a PtPd4Cu4(001) slab (I4/mmm, #139) (slab thickness = 7.4 Å) was studied in GGA-PBEsol, where its calculated electronic band gap equals 0.0 eV.
Within GGA-PBEsol, ordered Zr3Al0.5Ga0.5Se (Amm2, #38) is found to have a polycrystalline longitudinal sound velocity of 5.280 km s⁻¹, a polycrystalline shear wave velocity of 2.724 km s⁻¹ and a Debye temperature from elastic wave velocities of 330.8 K.
Ba2La4As3N2 (I4/mmm, #139) was studied in r²SCAN, where its mean density of states in a window of roughly ±0.4 eV centred on E_F equals 0.253 states/eV per atom.
The (100) surface of AgPS (Pnma) (5.9 Å film) was studied in SevenNet-0 (machine-learned potential), where its surface formation energy equals 0.1 J m-2.
Within HSE, a Ba2InO3Br(100) slab (P4/nmm, #129) (slab thickness = 10.6 Å) is found to have an electron affinity (EA) of 2.6 eV.
Within r2SCAN+D3(BJ), Ga substituting for Mg in geikielite (MgTiO3) (R-3) (1 in 8) is found to have a total magnetic moment per cell of 1 Bohr magnetons and a largest on-site spin moment of 0.110 Bohr magnetons.
an Au7Zn2Ga2(010) slab (Imm2, #44) (slab thickness = 6.2 Å) was studied in r²SCAN, where its mean nearest-neighbor separation equals 2.631 Å, its slab thickness between the outermost nuclei equals 4.598 Å and its minimum atomic pair distance r_min equals 2.599 Å.
Within revTPSS, a neutral In vacancy (site 2 of 2) in In2GaAl3P6 (P3m1) (36-atom cell) (remark: doubtful) is found to have a total magnetic moment per cell of 1 Bohr magnetons.
Within GGA-PBEsol, W incorporated on the vanadium sublattice in V3S4 (P63/m, #176) (1 in every 12 substituted) is found to have a mean density of states in a window of roughly ±0.4 eV centred on E_F of 0.516 states/eV per atom.
The (110) surface of Cs3Au2Br (P4/mmm) (8.9 Å film) was studied in HSE, where its E_vac − E_VBM equals 4.2 eV.
Within rVV10, a two-dimensional crystal of TaW2S3Se3 (Cm, #8) (2 ML) is found to have a mean density of states in a window of roughly ±0.2 eV centred on E_F of 0.371 states/eV per atom.
Within GGA-PBEsol, a (11-20)-oriented slab of Y2CuAs2 (thickness: approx. 8 Å, indexing: ordered cell) is found to have a unit-cell parameter a of 7.063 Å, a b of 14.09 Å, a mean nearest-neighbor separation of 2.618 Å and a thickness excluding van der Waals radii of 6.370 Å.